Calculated properties

| Compound | Space group | System | Theory | Remark | Result |
|---|---|---|---|---|---|
| ordered Hf0.2Zr0.8N | No. 166 | - | optB88-vdW | - | electronic DOS in a window of about ±0.4 eV centered on the Fermi energy 0.331 states/eV per atom |
| hcp Os | - | Ag_Os defect, substitution level 1/36 | RPBE | - | electronic DOS in a window of about ±0.4 eV centered on the Fermi energy 0.615 states/eV per atom |
| TiV3O8 (titanium vanadium oxide) | No. 8 | neutral Ti_V defect (6-fold site), 36 atoms/cell | DFT-r2SCAN | - | electronic DOS in a window of about ±0.4 eV centered on the Fermi energy 0.233 states/eV per atom; spin polarization P close to the Fermi level 99.51 %; M_tot per cell 8 μ_B; largest single-site spin moment (m_max) 1.036 μ_B |
| Pt2Si3 (platinum silicide) | No. 194 | neutral Pt_Si defect (4-fold site), 30 atoms/cell | DFT-PBEsol | - | electronic DOS in a window of about ±0.4 eV centered on the Fermi energy 0.286 states/eV per atom |
| orthorhombic OsB2 | Pmmn | Fe substituting for Os, 1 in 8 | DFT-PBEsol | - | electronic DOS in a window of about ±0.4 eV centered on the Fermi energy 0.257 states/eV per atom |
| C2Ge3Si3Sn2 | No. 156 | - | DFT-r2SCAN | - | electronic DOS in a window of about ±0.4 eV centered on the Fermi energy 0.161 states/eV per atom |
| L10 GaMn | - | - | DFT-PBEsol | - | electronic DOS in a window of about ±0.4 eV centered on the Fermi energy 0.520 states/eV per atom; spin polarization P close to the Fermi level -30.41 %; largest single-site spin moment (m_max) 2.426 μ_B |
| CHfNNb | No. 160 | O_N defect, 25% O doping | DFT-r2SCAN | - | electronic DOS in a window of about ±0.4 eV centered on the Fermi energy 0.249 states/eV per atom |
| SnSi3C2Ge2 | Pmm2 | Bi substituting for Ge (2-fold site), under +3% of biaxial strain in the (001) plane (on the ordered crystal's own axes), 25% Bi | DFT (LDA) | - | electronic DOS in a window of about ±0.4 eV centered on the Fermi energy 0.216 states/eV per atom |
| TiRuNb2O8 | C222 | - | DFT-r2SCAN | doubtful | electronic DOS in a window of about ±0.4 eV centered on the Fermi energy 0.097 states/eV per atom |
| Fe-Pt-Ni compound Fe2PtNi9 | No. 123 | Cu_Ni defect (site 1 of 4), 11.1% Cu doping | DFT (LDA) | - | electronic DOS in a window of about ±0.4 eV centered on the Fermi energy 1.068 states/eV per atom; spin polarization P close to the Fermi level -49.22 %; M_tot per cell 10.29 μ_B; largest single-site spin moment (m_max) 2.749 μ_B |
| NbSi3C4 | P3m1 | - | GFN1-xTB (tight binding) | - | electronic DOS in a window of about ±0.4 eV centered on the Fermi energy 0.450 states/eV per atom |
| PdPt3Si4 (palladium platinum silicide) | No. 38 | Co_Pt defect (site 2 of 2), 16.7% Co doping | DFT-PBE | - | electronic DOS in a window of about ±0.4 eV centered on the Fermi energy 0.153 states/eV per atom |
| CNNb2 | No. 44 | neutral V_Nb defect, 32 atoms/cell | DFT-PBE | - | electronic DOS in a window of about ±0.4 eV centered on the Fermi energy 0.465 states/eV per atom |
| C2N2Nb3Ta | No. 6 | - | DFT-PBEsol | - | electronic DOS in a window of about ±0.4 eV centered on the Fermi energy 0.482 states/eV per atom |
| Zr3NbN4 (zirconium niobium nitride) | No. 139 | O_N defect (site 3 of 4), 6.25% O doping | DFT-PBE | - | electronic DOS in a window of about ±0.4 eV centered on the Fermi energy 0.391 states/eV per atom |